Computed values

InP, migration of the N(P)–V(P) pair, path: the lowest for long-range travel, charge -1 | r2SCAN meta-GGA (remark: a rival form or path lies close; this method missed its lab check) | migration barrier at a hydrostatic volume change of -1.5%: 2.054 eV | migration barrier at a hydrostatic volume change of +1.5%: 1.937 eV | migration barrier at -1% strain under uniaxial stress along [110] in the most favourable orientation: 2.003 eV | migration barrier at +1% strain under uniaxial stress along [110] in the most favourable orientation: 1.935 eV
cassiterite (SnO₂), Arᵢ migration, path: the lowest for long-range travel along one line, charge 0 | r2SCAN meta-GGA (remark: not checked against measurements) | migration barrier at a hydrostatic volume change of -1.5%: 0.272 eV | migration barrier at a hydrostatic volume change of +1.5%: 0.225 eV | migration barrier at -2% biaxial strain in the (001) plane: 0.302 eV | migration barrier at +2% biaxial strain in the (001) plane: 0.197 eV | migration barrier at -1% strain under uniaxial stress along [100] in the most favourable orientation: 0.248 eV | migration barrier at +1% strain under uniaxial stress along [100] in the most favourable orientation: 0.239 eV